Computed values

m-ZrO2, La at the Zr position, charge +2, spin 3/2, about C1 symmetry, nucleus: Zr with 7 O at 2.01 to 2.35 Å, 7.51 Å from the atom with the most spin
functional: PBEsol on HSE06 geometries
remark: a lower, rearranged state exists
quadrupole coupling eQVzz/h of ⁹¹Zr: -42.8 MHz
net spin on the atom (in its Voronoi cell): -0.010 electrons

ordered Hf0.5Zr0.5O2 (Pc), Al at the Hf position adjacent to N at the O position, polar orthorhombic phase, Hf and Zr in alternate (001) planes, charge +3, spin 1/2, on the O site with 2 Hf and 1 Zr at a mean 2.11 Å, about C1 symmetry, nucleus: Zr with 7 O at 2.05 to 2.32 Å, 3.11 Å from the atom with the most spin
functional: PBEsol on HSE06 geometries
quadrupole coupling eQVzz/h of ⁹¹Zr: -23.9 MHz
net spin on the atom (in its Voronoi cell): 0.014 electrons